Formula & Symmetry & Case & Functional & Remark & Result \\
\hline
PtSn2V2Se10 & Cm & sheet, 2 layers & HSE & not the ground state & magnetic moment per atom 0.17 Bohr magnetons per atom \\
rhombohedral SnSrK₂Br₆ & No. 146 & - & SevenNet-l3i5 (machine-learned potential) & - & isotropic shear modulus μ (Hill approximation) 5.83 GPa; aggregate Young's modulus Y (VRH) 15.71 GPa; elastic stiffness coefficient c11 25.72 GPa; elastic stiffness coefficient c12 15.04 GPa; elastic stiffness coefficient c13 13.57 GPa; elastic stiffness coefficient c33 19.52 GPa \\